compound	space group	system	functional	remark	formation energy [eV per atom]	expt.
Ni3Co2	#12	-	DFT-PBEsol	-	0.0	-
TaMoS2Se2	#187	-	DFT (LDA)	doubtful: it includes the strain energy of another functional's geometry	-1.0	-
In2PbZrO6	R3	-	BLYP	doubtful: it includes the strain energy of another functional's geometry	-2.1	-
Ni7PdPtCo3	#47	-	SevenNet-l3i5 (machine-learned potential)	-	0.0	-
Ga2CuTi6	#189	-	DFT-r2SCAN	-	-0.3	-
MnK2CsO4	#121	-	WC	doubtful: it includes the strain energy of another functional's geometry	-1.7	-
Ag2Pd2Ba3	#71	-	DFT (LDA)	doubtful: it includes the strain energy of another functional's geometry	-0.4	-
GaCr2VB4	#47	-	DFT-PBEsol	-	-0.5	-
PbGe2Te3	#11	-	WC	doubtful: it includes the strain energy of another functional's geometry	-0.1	-
Nb2Sn2PtS10	#164	-	HSE06+D3(BJ)	doubtful: it includes the strain energy of another functional's geometry	-0.8	-
Ag2Ir2Ca3SrN2	#69	-	SevenNet-0 (machine-learned potential)	-	-0.5	-
La2Si2O7	#12	-	SevenNet-l3i5+D3(BJ) (machine-learned potential)	-	-3.2	-
Co6Al5Ga3	Pm	Pm order with 50% unlike pairs	r2SCAN+rVV10	doubtful: it includes the strain energy of another functional's geometry	-0.3	-
SnCu2Te3	#9	Cc order	PET-OMat-S (machine-learned potential)	-	-0.1	SnCu2Te3 (phase not stated): formation enthalpy -118.7 kJ/mol (298 K, EMF)
WAs2	C2/m	-	OFR2	-	-0.1	-
W2PbSrO8	#82	-	DFT (LDA)	doubtful: it includes the strain energy of another functional's geometry	-2.5	-